Q: What does MS-PBEl give for CaYPd6Au4 (space group Immm) (remark: doubtful: the cell and its end members may not have kept one structure)?
A: The excess enthalpy over a mechanical mixture of P6/mmm CaPd3Au2 and P6/mmm YPd3Au2 is -2.240 meV atom⁻¹.